crystal & space group & case & functional & remark & result \\
\hline
Au3Cu & R-3m & - & vdW-DF3-opt2 & - & D(E) averaged from about 0.2 eV below to about 0.2 eV above E$_F$ 0.290 states/eV per atom; avg. Fermi velocity v$_F$ 11.91 10⁵ m/s \\
TiRu$_6$Si$_5$ & Cmmm, no. 65 & (010)-oriented surface, slab thickness = 12.4 Å & DFT-PBEsol & doubtful & D(E) averaged from about 0.2 eV below to about 0.2 eV above E$_F$ 0.305 states/eV per atom \\
FeNi$_6$ & R-3, no. 148 & (10-11)-oriented surface, slab thickness = 12.3 Å & DFT-PBEsol & - & D(E) averaged from about 0.2 eV below to about 0.2 eV above E$_F$ 1.249 states/eV per atom; spin polarisation of the electronic states near the Fermi level -73.45 %; largest on-site spin moment 2.792 μ_B \\
Au4Cu5Zn & C2/m & (100) surface, 13.4 Å film & DFT-r2SCAN & doubtful & D(E) averaged from about 0.2 eV below to about 0.2 eV above E$_F$ 0.290 states/eV per atom \\
ordered Ta$_{0.375}$Nb$_{0.625}$ & P4/mmm, no. 123 & (110)-oriented surface, slab thickness = 9.3 Å & r2SCAN+D3(BJ)-ATM & - & D(E) averaged from about 0.2 eV below to about 0.2 eV above E$_F$ 1.289 states/eV per atom \\
Nb$_5$Pd$_2$ & I4/mmm, no. 139 & (100)-oriented surface, slab thickness = 6.6 Å & rev-vdW-DF2 & - & D(E) averaged from about 0.2 eV below to about 0.2 eV above E$_F$ 1.310 states/eV per atom \\
Mg$_3$HfAu$_4$ & P4/mmm, no. 123 & (110)-oriented surface, slab thickness = 4.6 Å & r2SCAN+SOC & doubtful & D(E) averaged from about 0.2 eV below to about 0.2 eV above E$_F$ 0.614 states/eV per atom \\
AgSn$_5$Sb$_4$ & I4/mmm, no. 139 & (100)-oriented surface, slab thickness = 12.0 Å & HISS & - & D(E) averaged from about 0.2 eV below to about 0.2 eV above E$_F$ 0.304 states/eV per atom \\
Zr$_3$Pd$_5$ & P4/mmm, no. 123 & (110)-oriented surface, slab thickness = 12.2 Å & DFT-r2SCAN & - & D(E) averaged from about 0.2 eV below to about 0.2 eV above E$_F$ 0.601 states/eV per atom \\
NbAu$_4$ & I4/m, no. 87 & - & DFT-PBEsol & - & D(E) averaged from about 0.2 eV below to about 0.2 eV above E$_F$ 0.918 states/eV per atom; G$_H$ 31.84 GPa; polycrystalline Young's modulus (Hill) 90.47 GPa; elastic constant C$_{11}$ 224.1 GPa; elastic constant C$_{12}$ 176.4 GPa; elastic constant C$_{13}$ 173.5 GPa \\
TiPd$_2$Au$_4$ & C2/m, no. 12 & (100)-oriented surface, slab thickness = 4.5 Å & mBEEF & - & D(E) averaged from about 0.2 eV below to about 0.2 eV above E$_F$ 0.612 states/eV per atom \\
W6Ag & C2/m & (100) surface, 9.4 Å film & DFT-r2SCAN & - & D(E) averaged from about 0.2 eV below to about 0.2 eV above E$_F$ 0.732 states/eV per atom \\
Y2ZnIn & P4/mmm & - & EV93 & - & D(E) averaged from about 0.2 eV below to about 0.2 eV above E$_F$ 0.701 states/eV per atom; avg. Fermi velocity v$_F$ 3.306 10⁵ m/s \\
Cu$_2$Al & Cmcm, no. 63 & (001)-oriented surface, slab thickness = 8.5 Å & mBEEF & - & D(E) averaged from about 0.2 eV below to about 0.2 eV above E$_F$ 0.363 states/eV per atom \\
Pt$_5$Al & P4/mmm, no. 123 & - & DFT-r2SCAN & - & D(E) averaged from about 0.2 eV below to about 0.2 eV above E$_F$ 1.060 states/eV per atom \\
CmO$_2$ & Fm-3m, no. 225 & (311)-oriented surface, slab thickness = 9.7 Å & DFT-PBEsol & doubtful & D(E) averaged from about 0.2 eV below to about 0.2 eV above E$_F$ 0.656 states/eV per atom; spin polarisation of the electronic states near the Fermi level 100 % \\
BaSr$_2$Zn & - & (110) surface slab, ≈8-Å-thick layer with the outermost Ba substituted by La, indices in the ordered crystal's lattice basis & DFT-HSE06 & - & D(E) averaged from about 0.2 eV below to about 0.2 eV above E$_F$ 0.867 states/eV per atom \\
Ta$_3$NbV & C2/m, no. 12 & (100)-oriented surface, slab thickness = 19.8 Å & DFT-PBEsol & - & D(E) averaged from about 0.2 eV below to about 0.2 eV above E$_F$ 1.420 states/eV per atom \\
HfAu$_2$Zn & Fm-3m, no. 225 & (110)-oriented surface, slab thickness = 9.2 Å & OFR2 & - & D(E) averaged from about 0.2 eV below to about 0.2 eV above E$_F$ 0.574 states/eV per atom \\
Ti$_6$CN$_3$ & P2$_1$/m, no. 11 & (100)-oriented surface, slab thickness = 8.0 Å & DFT (LDA) & - & D(E) averaged from about 0.2 eV below to about 0.2 eV above E$_F$ 0.517 states/eV per atom \\
Hf$_2$RuSi$_2$ & P4/mbm, no. 127 & (100)-oriented surface, slab thickness = 12.5 Å & DFT-r2SCAN & - & D(E) averaged from about 0.2 eV below to about 0.2 eV above E$_F$ 0.536 states/eV per atom \\
ZrNbCAs & P-3m1, no. 164 & (11-20)-oriented surface, slab thickness = 5.0 Å & BEEF-vdW & - & D(E) averaged from about 0.2 eV below to about 0.2 eV above E$_F$ 0.577 states/eV per atom \\
TiNi$_2$Cu & P4/mmm, no. 123 & - & DFT-r2SCAN & - & D(E) averaged from about 0.2 eV below to about 0.2 eV above E$_F$ 0.353 states/eV per atom; avg. Fermi velocity v$_F$ 4.670 10⁵ m/s \\
eta-Mn$_3$N$_2$ & I4/mmm, no. 139 & (101)-oriented surface, slab thickness = 8.2 Å & DFT-r2SCAN & not the ground state & D(E) averaged from about 0.2 eV below to about 0.2 eV above E$_F$ 0.433 states/eV per atom; spin polarisation of the electronic states near the Fermi level -16.86 %; largest on-site spin moment 3.712 μ_B \\